crystal, space group, theory, bulk modulus [GPa]
Ca2RhPtSn4 intermetallic, "Amm2, orthorhombic", r2SCAN, 73
ZrPtSn intermetallic, "F-43m, cubic", r2SCAN, 146
ordered Rb2Se0.5S0.5, "P4/mmm, tetragonal", r2SCAN+rVV10, 18
Sc3Hf2Sb3 (scandium hafnium antimonide), "P63/mcm, hexagonal", r2SCAN, 96